{"formula": "CoCuLuAs2", "sg": "F222, #22", "xc": "r2SCAN", "DOS within ~0.4 eV of EF [states/eV per atom]": 0.473}
{"formula": "Au7PdCu", "sg": "P312, #149", "xc": "HSE06", "DOS within ~0.4 eV of EF [states/eV per atom]": 0.237}
{"formula": "Ir5Ge7", "sg": "I4mm, #107", "case": "ruthenium substituting for iridium (5-fold site), 1 in 15", "xc": "LDA", "DOS within ~0.4 eV of EF [states/eV per atom]": 0.410}
{"formula": "InPtBa2O6", "sg": "Fm-3m, #225", "xc": "r2SCAN+D3(BJ)-ATM", "DOS within ~0.4 eV of EF [states/eV per atom]": 0.574}